Computed values

Ba6BiTe2I3 (space group C2/m, No. 12)
functional: r²SCAN+rVV10
elastic constant (C11): 48.5 GPa
elastic constant (C12): 14.8 GPa
elastic constant (C13): 21.9 GPa
elastic constant (C22): 48.9 GPa
elastic constant (C23): 22.1 GPa
elastic constant (C33): 34.3 GPa

C12H17FN2O3 (space group P-1, No. 2)
functional: r²SCAN+rVV10
elastic constant (C45): -2.0 GPa
elastic constant (C46): 0.0 GPa
elastic constant (C56): 1.6 GPa

ScNi8Au3 (space group R3m, No. 160)
functional: DFT (r2SCAN)
net moment: 0.3 μB per atom

Sc4ZnS2 (space group Cmcm, No. 63)
functional: DFT (r2SCAN)
colour CIELAB (L*): 73
colour CIELAB (a*): 1
colour CIELAB (b*): 9
colour CIELAB (C*): 9

Y4Zn (space group C2/m, No. 12)
functional: DFT (r2SCAN)
field gradient Vzz (Zn): 0.61 ×10²¹ V/m²
field gradient's asymmetry (Zn): 0.07
quadrupole coupling size (Zn): 1.79 MHz
highest NQR line (Zn): 0.535 MHz

RaMgAs2 (space group Fmm2, No. 42)
functional: r²SCAN+rVV10
energy of formation: -1.0 eV per atom

Hf3FeRu4 (space group P4/mmm, No. 123)
functional: DFT (r2SCAN)
permittivity at 633 nm (ε1): 9.4
permittivity at 633 nm (ε2): 27

MnPdCu4 (space group C2/m, No. 12)
functional: DFT (r2SCAN)
shear modulus: 54.0 GPa
Young's modulus: 145 GPa
Poisson ratio: 0.34
density: 9.10 g/cm³
hydrostatic bulk modulus: 151 GPa
universal anisotropy index: 1.7

V4Mo3Cr2 (space group C2/m, No. 12)
functional: DFT (r2SCAN)
field gradient Vzz (Cr): -0.15 ×10²¹ V/m²
field gradient's asymmetry (Cr): 0.97
quadrupole coupling size (Cr): 0.532 MHz
highest NQR line (Cr): 0.305 MHz

SrAg2Se2 (space group I4/mmm, No. 139)
functional: DFT (r2SCAN)
mean electron mass: 0.15 electron masses

CeBrCl2 (space group P21/m, No. 11)
functional: r²SCAN+U
magnetisation: 0.10 T

CaAgMoCl6 (space group P-31c, No. 163)
functional: r²SCAN+U+rVV10
nearest neighbours (Mo–Cl): 2.48 Å
nearest neighbours (Ca–Cl): 2.71 Å
nearest neighbours (Ag–Cl): 2.74 Å

Sc6Rh5Ag (space group Immm, No. 71)
functional: DFT (r2SCAN)
wavelength (dip in reflectance): 430 nm
reflectance (dip in reflectance): 29 %

MgZnGeO4 (space group Imma)
functional: DFT (r2SCAN)
quadrupole coupling size (Zn): 9.54 MHz
highest NQR line (Zn): 2.85 MHz
field gradient Vzz (Ge): -0.44 ×10²¹ V/m²
field gradient's asymmetry (Ge): 0.88
quadrupole coupling size (Ge): 2.11 MHz
highest NQR line (Ge): 0.328 MHz

C7H14N4O5S (space group P1, No. 1)
functional: hybrid DFT (HSE06)
calculated least direct gap: 5.04 eV
calculated band gap with spin-orbit coupling: 4.85 eV

NiPt4Al (space group Cmmm, No. 65)
functional: DFT (r2SCAN)
reflectance (450 nm): 62 %
reflectance (550 nm): 68 %
reflectance (633 nm): 68 %
reflectance (650 nm): 68 %

CaSn2Bi (space group P4/mmm, No. 123)
functional: r²SCAN+rVV10
states at the Fermi level per eV per atom of its element (Ca 3d): 0.35
states at the Fermi level per eV per atom of its element (Sn 5s): 0.075
states at the Fermi level per eV per atom of its element (Sn 5p): 0.61
states at the Fermi level per eV per atom of its element (Bi 6s): 0.068
states at the Fermi level per eV per atom of its element (Bi 6p): 0.37

YRh3SiB (space group P-6m2)
functional: DFT (r2SCAN)
unscreened plasma energy of free electrons: 4.89 eV
least unscreened plasma energy over polarisations: 2.84 eV
lowest plasmon: 18.61 eV
plasmonic quality −ε1/ε2 at 633 nm: 0.05
sunlight absorbed by an opaque piece: 38 %
daylight through a 10 nm film: 27 %

ZrNi5Zn7 (space group Imm2, No. 44)
functional: DFT (r2SCAN)
resistivity times mean free path along worst axis: 21.4 ×10⁻¹⁶ Ω m²

Hf2MoGa5 (space group I4/mmm, No. 139)
functional: DFT (r2SCAN)
interband ε2 (3 eV): 18
interband ε2 (5 eV): 10

Ba3Pd4Sn4 (space group Immm, No. 71), 119Sn Mössbauer spectrum
functional: DFT (r2SCAN)
mean isomer shift against CaSnO3 or SnO2: 2.04 mm/s

Ba3BiHf2O9 (space group P-3m1)
functional: DFT (r2SCAN)
bulk over shear modulus: 1.68
longitudinal sound speed: 5.73 km/s
transverse sound speed: 3.30 km/s
mean sound speed: 3.67 km/s
Debye temperature: 440 K
minimum lattice thermal conductivity: 1.1 W/(m K)

KNaTeO3·3H2O (space group P31c, No. 159)
functional: DFT (r2SCAN)
elastic constant (C11): 52.4 GPa
elastic constant (C12): 15.3 GPa
elastic constant (C13): 20.2 GPa
elastic constant (C33): 42.1 GPa
elastic constant (C44): 18.7 GPa
elastic constant (C15): -0.1 GPa

Sc4Pt2In (space group P63/mmc, No. 194)
functional: DFT (r2SCAN)
calculated band gap: 0.0 eV